Calculated properties

Crystal & Space group & System & Method & Remark & Na–Si nearest-neighbour bond length for charge 0 [Å] & off-centre displacement of the Na atom at charge 0 [Å] \\
\hline
GeSi$_{3}$ & #115 & Na substituting for Si (NaSi), ordered alloy, 2g site coordinated by 2 Si and 2 Ge, mean distance 2.38 Å & DFT (r2SCAN) & this charge state isn't settled & 2.66 & 0.74 \\